Task: estimate the r2SCAN, with independent particles result for B20 AlPd.
Answer: film's extinction coefficient k at 365 nm 2.64 and film's refractive index n at 365 nm 2.43

Task: estimate the r2SCAN, with independent particles result for V₃Ta₂Si (space group #194).
Answer: film's extinction coefficient k at 365 nm 2.93 and film's refractive index n at 365 nm 2.64

Task: estimate the r2SCAN+U with the gap of HSE06, with independent particles result for TiMnO₃-I.
Answer: film's extinction coefficient k at 365 nm 0.03 and film's refractive index n at 365 nm 2.80

Q: What does r2SCAN, with independent particles give for Y₂PS (space group #166)?
A: The film's extinction coefficient k at 365 nm is 1.15 and the film's refractive index n at 365 nm is 2.63.